DFT results

theta-aluminum oxide, silicon-vacancy pair (Si_Al–V_O), charge +1, at a 3-fold site of O, C1 symmetry; DFT (r2SCAN); mean distance from Si to 3 O neighbours (for the defect's Si): 1.702 Å; net spin moment: 0 μB
β-gallium(III) oxide, carbon-silicon pair (C_O–Si_Ga), charge 0, at a 3-fold site of O and a 4-fold site of Ga, C1 symmetry; PBEsol at r²SCAN's lattice; mean distance from Si to 3 O neighbours (for the defect's Si): 1.685 Å; bond length C-Si (at the defect): 1.778 Å
hexagonal lanthana, nitrogen-silicon pair (N_O–Si_La), charge 0, at a 4-fold site of O, C1 but nearly Cs symmetry; RPBE at r²SCAN's lattice; mean distance from Si to 3 O neighbours (for the defect's Si): 1.700 Å; bond length N-Si (at the defect): 1.719 Å
HfZrO4 (space group Pc), Si on Hf's site next to Ta on Hf's site, polar orthorhombic phase, Hf and Zr in alternate (001) planes, charge -1, C1 symmetry; PBEsol at r²SCAN's lattice; mean distance from Si to 3 O neighbours (for the defect's Si): 1.793 Å